Simulation summary

r2SCAN+rVV10 with HSE06 band edges predicts that the cubic CuBr (110)/tetragonal CdSiAs$_2$ (110) interface (remark: this method missed its lab check) has a VBO (film relative to the substrate) of -0.41 eV and a CBO (film relative to the substrate) of 0.32 eV.

r2SCAN+rVV10 with dielectric-dependent hybrid r2SCAN band edges gives the cubic CuBr (100)/cubic AlP (100) interface, fit 2 (remark: this method missed its lab check) a VBO (film relative to the substrate) of 0.38 eV and a CBO (film relative to the substrate) of 0.51 eV.

r2SCAN+rVV10 with HSE06 band edges predicts that the cubic GaAs (110)/orthorhombic perovskite BaTiO$_3$ (010) interface has a VBO (film relative to the substrate) of 3.46 eV and a CBO (film relative to the substrate) of 1.25 eV.

r2SCAN+rVV10 gives the tetragonal ZnSnP$_2$ (110)/tetragonal AlInAs$_2$ (100) [zincblende (110)] interface (remark: not checked against measurements) a VBO (film relative to the substrate) of -0.11 eV and a CBO (film relative to the substrate) of 0.04 eV.

r2SCAN+rVV10 with HSE06 band edges predicts that the tetragonal Ba$_2$ZrO$_4$ (001)/tetragonal HgCdTe$_2$ (001) [zincblende (100)] interface has a VBO (film relative to the substrate) of -1.01 eV and a CBO (film relative to the substrate) of 3.17 eV.

r2SCAN+rVV10 with HSE06 band edges gives the orthorhombic InS (100)/tetragonal Si$_3$Ge (112) [diamond structure (110)] interface a VBO (film relative to the substrate) of -1.54 eV and a CBO (film relative to the substrate) of -0.48 eV.

r2SCAN+rVV10 with HSE06 band edges gives the cubic CrN (100)/half-Heusler LiAlSi (100) interface a VBO (film relative to the substrate) of -1.13 eV and a CBO (film relative to the substrate) of 0.03 eV.

r2SCAN+rVV10 with HSE06 band edges gives the rhombohedral RbDyO$_2$ (10$\bar{1}$4)/cubic Bi$_2$Sn$_2$O$_7$ (110) interface (remark: 4f levels left out) a VBO (film relative to the substrate) of 0.42 eV.